ScTiCu₄Al₂ (P4/mmm); r2SCAN; scandium 3d density of states at the Fermi energy per eV per scandium atom 0.42; titanium 3d density of states at the Fermi energy per eV per titanium atom 0.65; copper 3d density of states at the Fermi energy per eV per copper atom 0.064; aluminum 3p density of states at the Fermi energy per eV per aluminum atom 0.18